DFT results

When intergranular self-diffusion in fcc gold along the (114)[1-10] symmetric tilt boundary (Σ = 9) is calculated with r2SCAN meta-GGA (remark: this method missed its lab check), the energy barrier for gold-vacancy migration parallel to [1-10] is 0.18 eV, the energy barrier for gold-vacancy migration parallel to [22-1] is 0.34 eV and the self-interstitial migration barrier along [1-10] (Au) is 0.04 eV.